First-principles data

Calculations on a free-standing 3.06 nm thick (111) film of TiN (space group Fm-3m) (25 atomic layers, both faces Ti-terminated, 300 K, current along [10-1], by projection on atomic spheres) with DFT (r2SCAN) (remark: magnetic here, unlike the bulk, perhaps spuriously) yield a layer-resolved ballistic conductance fraction (layer 13 from the top, Ti plane) of 7.7 %. With RPBE//rev-vdW-DF2, we obtain for CH3 adlayer on Si-terminated CoSi2(111) (cell cross-section 1.12 nm^2) (remark: not checked against measurements) an integral adsorption energy per adsorbate at 0.9 nm⁻² (negative if bound) of -1.90 eV. With DFT (LDA), we obtain for Ce-doped tetragonal HfO2 (P42/nmc) with 12.5% of the cation sites substituted (in-plane lattice fixed to the polar phase's (111) plane at -2% biaxial strain, most stable orientation of this phase, one Hf28Ce4O64 special quasirandom structure) (remark: not checked against measurements; the tetragonal cell is distorted, and is tetragonal only on average) a mean high-frequency relative permittivity of 5.51. With r2SCAN+rVV10//rev-vdW-DF2, we obtain for the reaction SiClF* → SiF* + Cl* on Si-terminated C54-TiSi2(111) (remark: the same calculation in rev-vdW-DF2 missed its lab check; the saddle has no imaginary mode on a rigid slab; the surface itself rearranges) an activation energy (E_a) relative to the adsorbed reactant state of 0.61 eV. Calculations on tetragonal (P4mm) PbTiO3(001) sandwiched between RuO2-terminated SrRuO3(001) electrodes under short-circuit conditions (17 cation planes thick, ending in PbO, cubic perovskite SrRuO3 strained to fit the film, abrupt single-domain model, with Sr in place of all the outermost cations at its top interface, polarized away from the top interface) with r2SCAN+rVV10 (remark: not checked against measurements; sensitive to spin; a band edge is near the Fermi level in r2SCAN+rVV10, so carriers may spill into the film; a band edge is near the Fermi level in r2SCAN+rVV10, so carriers may spill into the film in the reference capacitor) yield an electron barrier shift ΔΦ_e at the upper interface (nonstoichiometric minus stoichiometric) of 0.31 eV. Calculations on an In atom (with a share of the trapped electrons; neighbours O at 2.11 and 2.21 Å; nearest metal Zn at 2.66 Å; 2.28 Å from the defect) at an O vacancy holding one H (charge -1; as H on metal; the missing O was bonded to 2 In and 1 Zn; nearest metals Zn at 1.8 Å, In at 2.3 Å, In at 2.3 Å, Ga at 3.2 Å and Ga at 3.7 Å) in a-InGaZnO4 (low density, 4.75 g/cc) with r2SCAN ΔSCF (remark: not checked against measurements; a learned potential made the glass; metals trap two of the electrons, and in HSE06 such forms are almost never as stable as charge +1; without the cell's charged background, about 0.2 eV higher per unit of positive charge) yield an In 3d core-level binding energy shift relative to the In average in the defect-free film of -0.12 eV. With DFT (r2SCAN), we obtain for Pca2_1 ZrO2:(La,Al) with 6.25% La and 6.25% Al on the cation sublattice and 3.12% charge-compensating V_O on the O sublattice (fully relaxed, single Zr28La2Al2O62 SQS) (remark: not checked against measurements; the polar phase is strongly distorted) a lattice constant a of 5.296 Å, a cell parameter b of 5.110 Å and a unit-cell edge c of 5.136 Å. With optB88-vdW//rev-vdW-DF2, we obtain for the reaction 10/3 RhAl(s) + Rh(Me-amd)(CO)2(g) → 2/3 Al2O3(s) + 2 AlN(s) + 13/3 Rh(s) + 15/4 C(s) + 9/4 CH4(g) (Me-amd: N,N'-dimethylacetamidinate) (remark: this method missed its lab check, putting depositions too far uphill) an electronic energy change of the reaction, ΔE of -9.51 eV, a Δ_rG at 200 °C, p_i = 1 bar for every gas of -9.48 eV, a Δ_rG at 300 °C, p_i = 1 bar for every gas of -9.44 eV and a Δ_rG at 400 °C, p_i = 1 bar for every gas of -9.39 eV. With PBE0-D3(BJ)/SMD//B3LYP-D4, we obtain for cleavage by H3PO4 in water of the Si–N bond of a corner SiF-NH unit in the silicon nitride cage cluster Si4(NH)6 with its remaining corners capped by H (extra explicit waters: 3, etchant: 1 M, mechanism: associative) (remark: this method missed its lab check; ωB97M-V's Si-N barriers are far below those from measured etch rates) a Δ‡G at 25 °C (greatest increase from the reactants or any preceding local minimum) of 27.9 kJ/mol and a log10 of the reaction rate per bond in 1/s from the Eyring equation at 25 °C with 1 M etchant of 7.9. With PBE0-D3(BJ)//ωB97X-D3(BJ), we obtain for the gas-phase reaction Mo(MeCp)(CO)(NO) + Si(NH2)4 → MoH(NHSi(NH2)3)(MeCp)(CO)(NO) (second reactant: a molecular model of an amino group; surface modeled: silicon nitride) (remark: not checked against measurements) an enthalpy change of the reaction at 298 K of -67.1 kJ/mol. Calculations on the band of the wag of NH2 bonded to Si (mixed with the motion of the slab's own bonds; Si-N stretch of NH2 bonded to Si; 6 modes per cell) on β-Si3N4(10-10) with 4.5 NH2 and 4.5 NH per nm² (1.3 nm² cell) with HSE06-D3(BJ) (remark: not checked against measurements; less sure, as it couples to atoms that were held) yield a per-cell infrared absorption intensity for light polarized normal to the surface of 190 km/mol. With ωB97X-D3(BJ), we obtain for the gas-phase silylation Pt(acac)2 + SiH4 → Pt(SiH3)(acac) + Hacac (Hacac: acetylacetone (enol), acac: acetylacetonate) a reacting Pt-O bond length in reactant 1 of 1.99 Å, a Mayer bond order of the reacting Pt-O bond in the first reactant of 1.21, a net charge on the Pt atom in reactant 1 by Hirshfeld partitioning of 0.34 e, a d(H–Si) of the reacting bond in the second reactant of 1.48 Å and a Mayer bond order of the reacting H-Si bond in the second reactant of 0.96. Calculations on an O atom (bonded to 1 In, 1 Ga and 1 Zn; 2.75 Å from the defect) at an O vacancy holding two H (charge +2; as one H on metal and a hydroxyl; the missing O was bonded to 2 Ga and 1 Zn; nearest metals Ga at 1.8 Å, Ga at 1.9 Å, Zn at 2.1 Å, Ga at 2.5 Å and Ga at 3.7 Å) in amorphous In-Ga-Zn-O (In:Ga:Zn = 2:1:1) with HSE06 on r2SCAN geometries (remark: such values missed their lab check; a learned potential made the glass) yield a C_Q(¹⁷O) of 5.05 MHz. With r2SCAN+rVV10, we obtain for anatase TiO2 with 1 P for Ti and 1 N for O in 8 formula units (lowest arrangement found, stress-free, space group P1) (remark: not checked against measurements) an effective coordination number (ECN) of phosphorus of 4, a largest P displacement magnitude u_max from ideal positions of 0.50 Å, a largest O displacement magnitude u_max from ideal positions of 0.63 Å and a largest N displacement magnitude u_max from ideal positions of 0.39 Å. Calculations on MoO(NH)Cl3* → MoOCl3* + NH* on the Mo/N-terminated β-Mo2N(001) surface with rev-vdW-DF2 yield a stretched Mo-N bond length in the TS geometry (bond breaking) of 3.07 Å, a magnitude of the imaginary frequency at the transition state in the rigid-slab approximation of 73 cm-1, a net charge on the adsorbate at the saddle point (Bader partitioning) of -1.73 e and an E_ZPE(TS) − E_ZPE(IS) of -0.04 eV. With r2SCAN+rVV10, we obtain for an isolated slab with 2 metal-atom layers built from bulk ferroelectric Pca21 Hf0.5Zr0.5O2 in the (111) orientation (polar c axis, alternating Hf and Zr planes, relaxed in-plane lattice parameters, as-cut areas used, clean surfaces labeled by the as-cut polarization) (remark: not checked against measurements; the film left that phase as it relaxed, and what it became depends on the search) a cation-plane spacing d(1–2), numbered inwards from the face at the positive end of the polarisation of 3.189 Å. With DFT-PBEsol, we obtain for Ag_4 cluster on the clean m-HfO2(-111) surface (without surface reaction) (remark: the same calculation in r2SCAN+rVV10 missed its lab check) an energy of the heaped or upright form less the flat-lying form of 0.14 eV. With PBE0-D3(BJ) on r2SCAN+rVV10 geometries, we obtain for the reaction Si-O + H2O → Si-OH + H-O of one molecule with one Si-O bond in glassy Zn2SiO4 (at a 1.66 Å scissile bond chosen as representative, where the attacked silicon has 4 O ligands and the leaving oxygen binds 2 Si and 1 Zn at 120° and 121° to the bond) (remark: a learned potential made the glass; the highest of 2 saddles) a computed E_g (Γ point, TS) of 4.85 eV. With PBEsol on r2SCAN+rVV10 geometries, we obtain for the short-circuited CoSi2/o-Hf0.5Zr0.5O2/CoSi2 heterostructure (polar Pca2_1 phase, Si-terminated electrodes, all layers (001)-oriented) (8 cation planes thick, ordered alloy, fluorite-type CoSi2 strained to fit the film, abrupt single-domain model, polarization counted from cubic fluorite, with 1 O removed for each outermost cation at its top interface, polarized toward the top interface) (remark: the same calculation in HSE06 missed its lab check; the electrode is strained by up to 5.1%) an electron injection barrier at the electrode from which the polarization points away of 1.09 eV, an electron injection barrier at the electrode to which the polarization points of 0.38 eV, a hole injection barrier at the electrode from which the polarization points away of 2.90 eV and a hole Schottky barrier height with polarization pointing toward the interface of 3.61 eV. With DFT-PBEsol, we obtain for interstitial H in a stack of monoclinic HfO2(001) between TaN(001) electrodes (1.8 Å from the electrode's outer plane at interface 1, 7.5×10¹³ per cm²) (remark: one site in one model; includes a wider rearrangement of the stack; only its sign was checked against measurements) a change in the barrier to electrons at the gate electrode (positive when the effective work function goes up) of 0.00 eV. With DFT (LDA), we obtain for polar orthorhombic (Pca21) Hf0.5Zr0.5O2 with Al on 3.12% of the cation sites and F on 1.56% of the anion sites (stress-free, one quasi-random Zr16Hf15AlO63F cell) (remark: not checked against measurements) a VRH bulk modulus of 224 GPa and a Hill-averaged shear modulus of 111 GPa. Calculations on the reaction O-H* + Ru(PhEt)(Et-chd) → O-Ru(Et-chd)(PhEt·H)* (Ru(PhEt)(Et-chd) = (1-ethyl-1,4-cyclohexadiene)(ethylbenzene)ruthenium) on methyl-terminated amorphous SiO2 with residual OH (2.8 Si-CH3 and 1.4 OH per nm²), a model of SiOCH (simulation cell cross-section 1.45 nm²) with r2SCAN+rVV10 (remark: one patch of a glass that a learned potential made; the slab may have a lower form) yield a d_TS(H–C) of the bond formed in the reaction of 1.41 Å, a d_TS(Ru–O) of the bond formed in the reaction of 2.28 Å, an O–H separation at the saddle point for the bond that breaks of 1.22 Å and a TS imaginary frequency (lower bound) of 1169 cm-1. With PBEsol (partly with r2SCAN force constants) + T-matrix and Boltzmann transport, we obtain for interstitial Zn in BN (space group F-43m) (charge +2, no free-carrier scattering) (remark: the same calculation in r2SCAN missed its lab check on dopants that give free carriers; the defect's scattering is probably a little low; from a small supercell, whose images affect the defect strongly) a defect concentration for a 10% reduction in lattice thermal conductivity at 300 K of 2.2e+18 cm⁻³ and a defect concentration for a 50% reduction in lattice thermal conductivity at 300 K of 3.4e+19 cm⁻³. With optB88-vdW//rev-vdW-DF2, we obtain for Ru(hfac)(CO)2 adsorbed on Ru(0001) (hfac: hexafluoroacetylacetonate) (remark: the same calculation in rev-vdW-DF2 missed its lab check) a formation energy (reference states: Ru(s), CH4(g), H2O(g), HF(g), H2(g)) of 9.92 eV. Calculations on the Si-O bond-breaking step in wet etching of Sn silicate by aqueous OH⁻ (cluster model Si(OH)3-OSn(OH)3) (extra explicit waters: 3, etchant: 1 M, mechanism: associative) with ωB97M-V/SMD//B3LYP-D4 (remark: this method missed its lab check; the change with temperature is unreliable; the metal has fewer neighbors than in many solids, so may react far more easily than its film; the metal may hold too few waters; forms with a further bridge, which can be much lower, were left out) yield a Δ‡G at 80 °C (greatest increase from the reactants or any preceding local minimum) of 99.3 kJ/mol and a log10 of the reaction rate per bond in 1/s from the Eyring equation at 80 °C with 1 M etchant of -1.8. With DFT (r2SCAN), we obtain for a substitutional Te atom adjacent to an O interstitial in Si (charge +2, C1 but nearly Cs symmetry, atom: the defect's O, with 2 Si as neighbours) a highest local vibrational mode (LVM) frequency with only this atom allowed to move of 1032 cm-1, a ν̃_E (intermediate-stiffness axis, all other atoms fixed) of 193 cm-1 and a ν̃_E (softest axis, all other atoms fixed) of 135 cm-1. With optB88-vdW//rev-vdW-DF2, we obtain for HCOO adsorbed on Ir(111) (cell cross-section 1.03 nm^2) a mean formation energy per adsorbate at 8.7 per nm², referenced to H2O(g), CH4(g) and H2(g) of 1.22 eV and a mean formation energy per adsorbate at 9.7 per nm², referenced to H2O(g), CH4(g) and H2(g) of 1.50 eV. With HSE06 on r2SCAN+rVV10 geometries, we obtain for wurtzite AlN with Y on 25% of the cation sites, with the dopants filling whole columns along c (stress-free, Al36Y12N48 cell, uniform polarization reversal through the layered hexagonal structure) a computed bandgap (at the transition state) of 2.46 eV. With hybrid DFT (HSE06), we obtain for a Ni interstitial in A-type La2O3 (remark: a lower state may be missing; a charge may not be stable; the carriers may be the host's own; a further charge may be stable; this method missed its lab check) a max. stable charge state q of 4 e. Calculations on the isolated neutral O–Na diatomic system (head-on approach along the lowest potential curve found, at the stated c.m. energy) with scalar-relativistic PBE0 (remark: not checked against measurements) yield a distance of closest approach r_0 at E = 1 eV of 1.424 Å, a distance of closest approach r_0 at E = 3 eV of 1.340 Å, a distance of closest approach r_0 at E = 10 eV of 1.170 Å, a distance of closest approach r_0 at E = 30 eV of 0.905 Å, a distance of closest approach r_0 at E = 100 eV of 0.648 Å and a distance of closest approach r_0 at E = 300 eV of 0.4647 Å. With rev-vdW-DF2 with spin-orbit coupling, we obtain for a stack of MoSe2, MoSe2 and WSe2 (bottom to top) in AbA BaB CbC stacking (registry given bottom first, anions in caps, strained to a shared lattice constant a) (remark: not checked against measurements) a projected weight of the lowest-energy conduction band state on layer 2 from the bottom of 51 % and a projected weight of the lowest-energy conduction band state on layer 3 from the bottom of 17 %. Calculations on a Ga atom (neighbours O at 1.81, 1.85 and 1.87 Å; H at 1.84 Å; nearest metal Zn at 2.83 Å; 1.79 Å from the defect) at an O vacancy holding one H (charge 0; as H on metal; the missing O was bonded to 2 Ga and 1 Zn; nearest metals Ga at 1.8 Å, Ga at 1.9 Å, Zn at 2.6 Å, Ga at 3.5 Å and Zn at 3.6 Å) in amorphous In-Ga-Zn oxide (In:Ga:Zn = 1:3:2) with DFT (r2SCAN) (remark: a learned potential made the glass; this form is never the stable one in HSE06) yield an atomic s spin population ρ_s in the PAW sphere of 0.043 electrons, an on-site p spin magnetisation within the PAW radius of 0.047 electrons and a d-projected spin population within the atomic PAW sphere of 0.010 electrons.